| compound | space group | system | functional | remark | result |
|---|---|---|---|---|---|
| rutile chromium(IV) oxide | - | +1.5% uniaxial strain parallel to [001] | DFT-LDA | - | electronic DOS in a window of about ±0.2 eV centered on the Fermi energy 0.240 states/eV per atom; spin polarisation of the electronic states near the Fermi level 99.66 %; maximum atom-resolved spin moment 1.962 μ_B |
| Hf2WS3Te3 | Cm | - | vdW-DF | - | electronic DOS in a window of about ±0.2 eV centered on the Fermi energy 0.652 states/eV per atom |
| Zr2Ta3N5 | R-3m | at 20 GPa | r²SCAN+SOC | - | electronic DOS in a window of about ±0.2 eV centered on the Fermi energy 0.356 states/eV per atom |
| Ti3VAl2C2 | P3m1 | +2% biaxial strain in the (0001) plane, other dimensions held | TPSS | - | electronic DOS in a window of about ±0.2 eV centered on the Fermi energy 0.468 states/eV per atom |
| BaCaVO4 | I4mm | - | LDA+U | - | electronic DOS in a window of about ±0.2 eV centered on the Fermi energy 0.324 states/eV per atom; spin polarisation of the electronic states near the Fermi level 100 %; maximum atom-resolved spin moment 1.040 μ_B |
| Ge2Ga2Te5 | Cm | - | vdW-DF | - | electronic DOS in a window of about ±0.2 eV centered on the Fermi energy 0.354 states/eV per atom |
| TiTaMo6 | P4/mmm | +3% uniaxial strain parallel to [100] | SCAN | - | electronic DOS in a window of about ±0.2 eV centered on the Fermi energy 0.554 states/eV per atom |
| B4N3P | P3m1 | - | GGA-PBE | - | electronic DOS in a window of about ±0.2 eV centered on the Fermi energy 0.076 states/eV per atom |
| 1T-platinum(IV) selenide | P-3m1 | ε_biax = +1.5% in the (0001) plane, all other strains zero | DFT-LDA | - | electronic DOS in a window of about ±0.2 eV centered on the Fermi energy 0.256 states/eV per atom; mean magnitude of the group velocity on the Fermi surface 4.719 10⁵ m/s |
| AgGaO2 | P4/mmm | - | optB86b-vdW | doubtful | electronic DOS in a window of about ±0.2 eV centered on the Fermi energy 0.179 states/eV per atom |
| NiCu2Al | F-43m | at 1.5 GPa | GGA-PBEsol | - | electronic DOS in a window of about ±0.2 eV centered on the Fermi energy 0.393 states/eV per atom; mean magnitude of the group velocity on the Fermi surface 8.207 10⁵ m/s |
| CoNi2Si6 | Immm | - | DFT-LDA | - | electronic DOS in a window of about ±0.2 eV centered on the Fermi energy 0.168 states/eV per atom |
| Ir3NiGe2Si2 | Pm | - | r²SCAN | - | electronic DOS in a window of about ±0.2 eV centered on the Fermi energy 0.250 states/eV per atom |
| V2WHf2C5 | R-3m | - | rev-vdW-DF2 | - | electronic DOS in a window of about ±0.2 eV centered on the Fermi energy 0.326 states/eV per atom |
| molybdenum(IV) telluride | - | freestanding sheet, biaxial in-plane strain ε = +1.5% | revPBE | doubtful | electronic DOS in a window of about ±0.2 eV centered on the Fermi energy 0.202 states/eV per atom |
| FeZnPBr | Pm | +0.8% (100) biaxial strain | GGA-PBE | - | electronic DOS in a window of about ±0.2 eV centered on the Fermi energy 0.633 states/eV per atom; maximum atom-resolved spin moment 2.702 μ_B; strain energy E_s 0.496 meV/atom; average in-plane normal stress (+ tensile, − compressive) 0.552 GPa |
| Pt3NiGe2Si2 | Pm | -1.5% (001) biaxial strain | GGA-PBE | - | electronic DOS in a window of about ±0.2 eV centered on the Fermi energy 0.301 states/eV per atom; strain energy E_s 5.343 meV/atom; average in-plane normal stress (+ tensile, − compressive) -3.675 GPa |
| PbSi | P63mc | - | RPBE | doubtful | electronic DOS in a window of about ±0.2 eV centered on the Fermi energy 0.051 states/eV per atom |
| CrFeB8 | P2/m | ε_biax = +2.4% in the (001) plane, all other strains zero | GGA-PBEsol | doubtful: the average over energy may be far from the value at the Fermi level itself, and can even change the other way | electronic DOS in a window of about ±0.2 eV centered on the Fermi energy 0.196 states/eV per atom |
| Pt2PdNiSi4 | Pm | - | GGA-PBEsol | - | electronic DOS in a window of about ±0.2 eV centered on the Fermi energy 0.278 states/eV per atom |
| RhCuAl4 | Cmmm | at 5 GPa | vdW-DF-C09 | - | electronic DOS in a window of about ±0.2 eV centered on the Fermi energy 0.390 states/eV per atom |
| MgSnSb2 | R3m | - | DFT-LDA | - | electronic DOS in a window of about ±0.2 eV centered on the Fermi energy 0.165 states/eV per atom; mean magnitude of the group velocity on the Fermi surface 3.757 10⁵ m/s |
| MgSnS2 | P4/mmm | - | r²SCAN | - | electronic DOS in a window of about ±0.2 eV centered on the Fermi energy 0.028 states/eV per atom |
| Sc3GaC | Pm-3m | lattice parameters set to Sc3SnC values | GGA-PBEsol | doubtful | electronic DOS in a window of about ±0.2 eV centered on the Fermi energy 0.172 states/eV per atom |